First-principles data

ScAlO3 (R3c) was studied in vdW-DF-C09, where its hole mass (harmonic mean over directions) equals 1.078 m_e.

Within PW91, LaYO3 (R-3c) is found to have a hole mass (harmonic mean over directions) of 0.928 m_e.

ZnAl6SnN8 (Pm) (ε_[010] = -1.5%, uniaxial) was studied in PBE, where its hole mass (harmonic mean over directions) equals 0.714 m_e, its energy relative to the unstrained cell equals 2.272 meV/atom and its uniaxial stress, positive in tension equals -4.209 GPa.

Within LDA, Ga4Al3As7 (Cm) (+1.2% biaxial strain in the (100) plane) is found to have a hole mass (harmonic mean over directions) of 0.134 m_e, an energy relative to the unstrained cell of 3.349 meV/atom and a mean in-plane stress, positive in tension of 1.934 GPa.

NaLiTaNbO6 (C2) was studied in PBE, where its hole mass (harmonic mean over directions) equals 2.063 m_e.

Tl2CsScF6 (I4/m) (at 8 GPa) was studied in LAK (remark: doubtful), where its hole mass (harmonic mean over directions) equals 1.947 m_e.

Within PBE+D3(BJ), ordered Ga1.5Al0.5S3 (Cm) (remark: doubtful) is found to have a hole mass (harmonic mean over directions) of 1.118 m_e.

PbCd5S2Se4 (Cm) (+1.5% uniaxial strain along [010]) was studied in r2SCAN (remark: doubtful), where its hole mass (harmonic mean over directions) equals 0.930 m_e.

Li2Be2CS (P4mm) was studied in PBE+D3(BJ), where its hole mass (harmonic mean over directions) equals 0.779 m_e, its shear modulus (Hill average) equals 63.46 GPa, its Young's modulus (Hill average) equals 154.4 GPa, its elastic constant C11 equals 250.1 GPa and its elastic constant C12 equals 12.92 GPa.

Within PBEsol, Na2CO3 (C2/m) (+2% uniaxial strain along [001]) (remark: doubtful) is found to have a hole mass (harmonic mean over directions) of 2.865 m_e.

Within GLLB-SC, GaAl2N3 (Cm) is found to have a hole mass (harmonic mean over directions) of 0.755 m_e.

Within r2SCAN+D3(BJ), WMoS2Se2 (Pm) (under biaxial strain of +3% in the (001) plane, other dimensions fixed) is found to have a hole mass (harmonic mean over directions) of 0.705 m_e, an energy relative to the unstrained cell of 26.93 meV/atom and a mean in-plane stress, positive in tension of 7.227 GPa.

MgCdAl4O8 (F-43m) was studied in LDA (remark: doubtful), where its hole mass (harmonic mean over directions) equals 1.069 m_e.

W4S3Se5 (P3m1) (+1% biaxial strain in the (0001) plane) was studied in rev-vdW-DF2, where its hole mass (harmonic mean over directions) equals 0.790 m_e, its energy relative to the unstrained cell equals 2.851 meV/atom and its mean in-plane stress, positive in tension equals 2.404 GPa.

InP3O9 (Cc) (+1.6% (001) biaxial strain) was studied in PBE+D3(BJ) (remark: doubtful), where its hole mass (harmonic mean over directions) equals 7.763 m_e.

KO3Cl (Pnma) (+4.5% shear strain between [001] and [100]) was studied in PBE (remark: doubtful), where its hole mass (harmonic mean over directions) equals 7.579 m_e.

Within PBE+U, Mn2HfTiO6 (R3) (remark: doubtful) is found to have a hole mass (harmonic mean over directions) of 2.821 m_e.

Within PBEsol+D3, KLaSn2O6 (I-42m) is found to have a hole mass (harmonic mean over directions) of 1.288 m_e.

Within r2SCAN+rVV10, ScIn2AlO6 (P-6m2) (remark: doubtful) is found to have a hole mass (harmonic mean over directions) of 2.501 m_e.

Within BLYP+D3(BJ)-ATM, La3YO6 (Cm) (remark: doubtful) is found to have a hole mass (harmonic mean over directions) of 2.234 m_e.

Within r2SCAN, HfZrGe2O8 (I-4) (under biaxial strain of -3% in the (001) plane, other dimensions fixed) (remark: doubtful) is found to have a hole mass (harmonic mean over directions) of 1.393 m_e and an energy relative to the unstrained cell of 40.02 meV/atom.

Within LDA (VWN), cinnabar (HgS) (P3221) (-2.25% biaxial strain in the (10-10) plane) is found to have a hole mass (harmonic mean over directions) of 0.794 m_e.

Within r2SCAN, RbCa4AsO3 (P-6m2) is found to have a hole mass (harmonic mean over directions) of 2.226 m_e.

W2MoO9 (Cmmm) (+1.6% biaxial strain in the (100) plane) was studied in PBE (remark: doubtful: the gap is so narrow that the bands may be inverted), where its hole mass (harmonic mean over directions) equals 1.954 m_e.